crystal  symmetry  system  functional  remark  result
monoclinic InGaZnO4  P2/m  Ag(Ga), Ga and Zn ordered in rows, charge +1, spin 1/2, about Cs symmetry, nucleus: In with 6 O at 2.13 to 2.23 Å, 4.86 Å from the atom with the most spin, mean of 2 alike  HSE06 hybrid DFT  the isotropic part lacks core polarization  indium-115 isotropic HFC constant -3.62 MHz; b(¹¹⁵In) (A∥ = a + 2b) 0.29 MHz
bare monoclinic-phase HfO2 (001) substrate  -  O atom (in C2H5O; bonded to C, and to 2 Hf of the surface) of reacted EtOH (split into C2H5O (on Hf) and H (on O)), surface coverage 0.95 nm⁻²  PBEsol ΔSCF on r²SCAN+rVV10 geometries  not checked against measurements; the surface is metastable, as it has a lower form; other products may be lower  core-level O 1s binding-energy shift (relative to O bonded to H and C in gaseous EtOH) -1.48 eV
aqueous conversion of [Zr(H2O)8]⁴⁺ (square antiprismatic, singlet) to [Zr(H2O)9]⁴⁺ (tricapped trigonal prismatic, singlet)  -  water gained or lost referenced to the liquid  r²SCAN-D4/SMD//B3LYP-D4 with no outer waters  not checked against measurements  standard Gibbs free energy change at 25 °C 24.5 kJ mol⁻¹
B substituting for Ta in amorphous Ta2N  -  averaged over sites  RPBE on r²SCAN geometries  not checked against measurements; a learned potential made the glass; some hops don't start from their lowest state; some hops differ from the host atom's; only 2 sites gave a value; sites were chosen for an easy hop of the host's atom  defect-pair binding energy with a neighbouring V_Ta (positive: attractive, negative: repulsive) 0.01 eV; ΔQ relative to Ta self-diffusion (ΔE_m − E_b, vacancy mechanism, E_b > 0 for attraction) -0.55 eV
cubic W  Im-3m  freestanding 3.01 nm (100) film, 19-atomic-layer-thick film  PBEsol on rescaled r²SCAN geometries  not checked against measurements  per-atom excess energy E_exc vs. bulk (0 K) 0.286 eV per atom; energy relative to bulk, normalised to the nominal surface area (T = 0 K) 4.36 J/m²
hydrogenated amorphous silicon nitride (SiN:H) with 20% H (modelled as Si44N62H26)  -  one He atom, at one cell's bottleneck, in a ring of 6 Si and 6 N atoms, centred 1.65 Å from the nearest atom of the undisturbed glass, closest contact He to H 1.76 Å  r²SCAN+rVV10  the glass is a bond-switching model  hop length d over the migration barrier 5.5 Å; max. net displacement of a matrix atom in the diffusion jump 0.1 Å; E_TS − E(shallower site) for that single hop at coarser settings 0.93 eV; E_TS − E(deeper site) for that single hop at coarser settings 0.99 eV
hexagonal AlN  P63mc  wurtzite phase, tensile loading in the [2-1-10] direction under 4 GPa constant confining pressure, remaining stresses relaxed, stress and strain measured from the hydrostatically compressed state  HSE06 on r²SCAN geometries  not checked against measurements  estimated ideal tensile strength σ_ideal at the r2SCAN peak-stress strain 33.8 GPa
gas-phase dissociation InH3(OMe2)⁻ (in loosely held pieces) → InH2(OMe2) + H⁻  -  -  ωB97M-V//ωB97X-D3(BJ)  not checked against measurements  energy change on dissociation at 0 K 2.54 eV
an isolated pair of neutral Cl and Zn atoms  -  lowest electronic state found, classical scattering by the repulsive part of the potential, Cl striking Zn at rest, by laboratory energy  scalar-relativistic r²SCAN  not checked against measurements  S_n(E = 154 eV) 224 eV Å²; S_n(E = 463 eV) 394 eV Å²; S_n(E = 1542 eV) 693 eV Å²; S_n(E = 4627 eV) 992 eV Å²
rutile cell of 8 TiO2 formula units with substitution of 2 Sc for Ti and 2 F for O  -  lowest-energy ordering found, stress-free lattice, symmetry P1, ideal rutile axes chosen so that a ≤ b, single domain, mechanically clamped response at 0 K  DFT (PBEsol)  the same calculation in r2SCAN+rVV10 missed its lab check; the cell is polar, so this may be a frozen ferroelectric's response; undoped rutile TiO2 comes out much too soft  lowest principal static dielectric constant 45.3; middle eigenvalue of the static dielectric tensor 73.5; highest principal value of the static permittivity tensor 78.7
isolated neutral H–Ir atom pair  -  classical trajectories on the repulsive branch of the lowest potential curve found, at the stated c.m. energy  scalar-relativistic PBE0  not checked against measurements  transport cross section at 100 eV 1.17 Å²; transport cross section at 300 eV 0.591 Å²; transport cross section at 1000 eV 0.231 Å²; transport cross section at 3000 eV 0.0854 Å²
tetragonal Mo5As4  I4/m  at the r2SCAN equilibrium geometry  r²SCAN+SOC + Boltzmann transport with a constant mean free path  the same calculation in r2SCAN missed its lab check; a component's sign depends on the scattering that is assumed; so anisotropic that a polycrystal's value can lie far from the mean  weak-field ordinary Hall coefficient at 295 K with the magnetic field along the a axis -2.46 ×10⁻¹⁰ m³/C; ordinary part of the weak-field Hall coefficient at 295 K for H//c (R_H < 0 if electron-like) 4.40 ×10⁻¹⁰ m³/C; direction-averaged ordinary low-field Hall coefficient R_H at 295 K (negative for electrons) -0.176 ×10⁻¹⁰ m³/C
step SiH4* + Cl* → SiH3* + HCl* on Rh(111) with a preadsorbed Cl coverage of 4.0 nm⁻²  -  lateral cell area: 1.01 nm²  r²SCAN+rVV10//rev-vdW-DF2  the same calculation in rev-vdW-DF2 missed its lab check on clean surfaces' barriers; an adsorbed state may be short-lived; it may split as it lands; the saddle has no imaginary mode on a rigid slab; a lower path, on which other bonds change too, may exist; DFT didn't follow the whole path; the slab's lower magnetic state isn't used  transition-state energy relative to the separately adsorbed reactants 0.25 eV
Zn at the Σ17 (530)[001] symmetric tilt grain boundary in bcc Mo  -  one solute atom per 0.87 nm²  DFT (PBEsol)  only its sign in r2SCAN was checked against measurements  Rice-Wang ΔW_sep per solute, most favorable free-surface site on either side of the fracture (< 0 embrittling) -1.33 eV
MFM capacitor at V = 0 (film: Pca21 ZrO2 (001), both electrodes: Ti (0001))  -  8 cation planes thick, hcp Ti strained to fit the film, abrupt single-domain model, polarization counted from cubic fluorite, planes counted from the interface that the polarization points away from  r²SCAN+rVV10  not checked against measurements; the film became distorted at an interface  local density of states at the Fermi energy in cation plane 7 0.047 per eV per cation; local density of states at the Fermi energy in cation plane 8 0.21 per eV per cation
cleavage of the Ga–O bond of [Ga(OH)3-OSi(OH)3]⁻ (a cluster model for gallium silicate) by HF2⁻ in water  -  with 3 extra explicit water molecules and 1 M etchant, route where the new group first attaches to the metal  LC-ωPBE-D3(BJ)/SMD//B3LYP-D4  this method missed its lab check; the change with temperature is unreliable; continuum solvation is poor at so high a charge; the metal has fewer neighbors than in many solids, so may react far more easily than its film; the metal may hold too few waters; ωB97M-V's barriers on metals are below measured ones; forms with a further bridge, which can be much lower, were left out  log10 k (Eyring, per bond, k in s⁻¹, 80 °C, 1 M etchant) 4.6
(Zn, Si)-codoped w-AlN with Zn on 16.7% and Si on 16.7% of cation sites  -  (0001) film, 0% epitaxial strain, one Al32Zn8Si8N48 SQS supercell, single-domain state  r²SCAN+rVV10  not checked against measurements  elastic tensor component C11 386 GPa; elastic tensor component C12 137 GPa; elastic tensor component C13 107 GPa; elastic tensor component C33 389 GPa; elastic tensor component C44 110 GPa
AbC AcB-stacked antiparallel bilayer SnSe2  -  out-of-plane pressure of 4 GPa, stacking labeled bottom to top, anions in uppercase  DFT-LDA  not checked against measurements  van der Waals gap (distance between facing atomic planes) 2.368 Å; electrostatic potential of the top vacuum region relative to the bottom one 64.3 mV; interlayer shear mode frequency in the rigid-layer approximation 31.7 cm⁻¹; LB mode frequency (rigid-layer approximation) 52.0 cm⁻¹; V_top − V_bottom (mean electrostatic potential at each layer's atoms) 72.4 mV
cubic Cu  Fm-3m  (111) cleavage through a layer of substitutional W on Cu sites, 1 W per 4 primitive in-plane unit cells (planar density 4.52 × 10¹⁴ cm⁻²), electrically neutral cell, fracture plane between layers initially 2.06 Å apart  PBEsol on rescaled r²SCAN geometries  the same calculation in r2SCAN missed its lab check; may be of another magnetic state  relaxed ΔW_sep per W atom (bulk-to-surface E_seg, negative if embrittling) 0.42 eV; change in relaxed work of separation ΔW_sep/W_sep,0 relative to the pure crystal 9.2 %
wurtzite Al0.75Sc0.25N doped with 16.7% Y on the cation sites  -  (0001) growth plane, -3% biaxial strain, disorder represented by a single quasi-random Al28Sc12Y8N48 supercell  r2SCAN meta-GGA  the same calculation in r2SCAN+rVV10 missed its lab check  electromechanical coupling factor kt² 8.8 %
amorphous In-Zn oxide (In:Zn = 2:1)  -  O atom (bonded to 3 In and 1 Zn; to 2 In and 1 Zn without the defect; 3.42 Å from the defect) at interstitial H (charge -1; as a hydroxyl; nearest metals In at 2.5 Å, In at 2.8 Å, In at 2.8 Å, In at 3.1 Å and In at 3.4 Å)  HSE06 on r²SCAN geometries  such values missed their lab check; a learned potential made the glass; metals trap two of the electrons, and in HSE06 such forms are almost never as stable as charge +1; includes a lasting rearrangement of the glass  C_Q(¹⁷O) 2.84 MHz
an O vacancy in amorphous In2O3  -  180-atom sample no. 1, Fermi level at the conduction band minimum, against ½O2  DD-PBE0  a learned potential made the glass; not checked against measurements; corrected for the glass's own relaxation; a lower path may be missing  combined formation (lowest) and long-range migration energy, E_f + E_b, in the +2 charge state 2.47 eV
zircon-type HfSiO4  -  v(Hf), charge +2, spin 1, about C2 symmetry, nucleus: Si with 4 O at 1.57 to 1.72 Å, 3.37 Å from the atom with the most spin, mean of 2 alike  DD-PBE0 on HSE06 geometries  the state is in doubt  spin-up minus spin-down electron count in the atom's Voronoi cell 0.000 electrons
(101) surface of α-cristobalite SiO2 with 4.9 Q³ silanols/nm²  -  band of the skeletal bend at Mo bonded to three N and O (mixed with the skeletal bend at C bonded to three C and N; the lower in wavenumber of 2 such; 2 modes per cell) at the reacting site after the step O-H* + Mo(NtBu)2(NMe2)2 → O-Mo(NtBu)2(NMe2)* + HNMe2, A_cell = 1.6 nm²  DFT (PBEsol)  not checked against measurements; the product may have lower forms; less sure, as it couples to atoms that were held  I_IR per cell (E ⊥ surface) 13 km/mol
monoclinic ScAl7N8  Cm  Mg(Al), ordered alloy, Wyckoff position 2a, coordinated by 4 N at an average distance of 1.91 Å  r²SCAN with HSE06 band edges + a polaron self-interaction correction  this method missed its lab check on levels  E_ZPL (electron capture, initial charge 0) 4.24 eV; relaxation energy for electron capture in charge state 0 0.60 eV; mean phonon energy ħω for electron capture at q = 0 71 meV; lower bound on the Huang–Rhys factor S for electron capture in charge state 0 8.4; classical barrier for electron capture by multiphonon emission at a center of charge 0 5.47 eV; FWHM at 300 K of the luminescence from electron capture by a centre of charge 0 0.52 eV
hcp Ru(0001) / 1 atomic plane of bcc Ta(110) / hcp Ru(0001) junction  -  bottom-up layer order, 11:9:11 surface meshes in the common cell, largest strain 0.1%, in-plane misorientation of close-packed rows 5° between layers 1 and 2 and 5° between layers 2 and 3  r²SCAN + Landauer transport  this method missed its lab check on sharp joins of pure metals; an idealized interface  areal resistance 0.738 fΩ m²; mean electron reflection probability 55.5 %; Landauer conductance divided by cross-sectional area 0.7516 ×10¹⁵ S/m²
gas-phase dissociation Mg(OH)(OEt)⁺ → Mg(OEt)⁺ + OH  -  -  ωB97M-V//ωB97X-D3(BJ)  not checked against measurements  energy change on dissociation at 0 K 2.87 eV
4H-SiC  -  Al(Si)-v(C) associate, 4H polytype, charge 0, spin 1/2, on the hexagonal site of C and the quasi-cubic site of Si, about Cs symmetry, nucleus: Al with 3 C at 1.96 to 1.97 Å, part of the defect, 3.11 Å from the atom with the most spin  r²SCAN on HSE06 geometries  the isotropic part lacks core polarization  isotropic hyperfine parameter a for ²⁷Al -16.5 MHz; ²⁷Al anisotropic hyperfine constant b (A∥ = a + 2b) -1.57 MHz
reactant-side complex (gas-phase insertion, Al(CH3)2Cl + SiCl2 → Al(SiCl3)(CH3)2)  -  in the singlet electronic state  r²SCAN-D4//ωB97X-D3(BJ)  not checked against measurements  ΔH(298 K) relative to separated reactants -86.0 kJ mol⁻¹
dissociative electron ionisation of an isolated Ir(C2H4)(CO) molecule into Ir(C2H4)⁺, neutral CO and 2 outgoing electrons  -  -  ωB97M-V//ωB97X-D3(BJ)  not checked against measurements  thermochemical threshold E_th(0 K) 9.70 eV
hydroxyl-terminated α-Al2O3(0001) at a bridging OH coverage of 15.3 nm⁻²  -  Ta atom (in Cl4Ta; bonded to 4 Cl, and to 3 O of the surface) of the adsorbed product of the step O-H* + TaCl5 → O-TaCl4* + HCl, surface coverage 0.73 nm⁻²  r²SCAN on r²SCAN+rVV10 geometries  the product may have lower forms  Q_Bader of Ta (ground state) 2.69 e; QTAIM charge of Ta in the presence of the core hole, including the hole's charge 2.42 e; number of electrons gained by the adsorbate on core-hole formation from Bader analysis, which overestimates the charge transfer 0.49
the reaction SiF3I* → SiF2I* + F* on Si-terminated tetragonal MoSi2(112)  -  -  harmonic transition-state theory on RPBE//rev-vdW-DF2  only an estimate, as no saddle converged  common logarithm of the rate constant of the back reaction in s⁻¹ per site, at 300 °C and unit coverages -5.3; log10 of the reactive uptake coefficient per gas-surface collision at T = 300 °C -14.2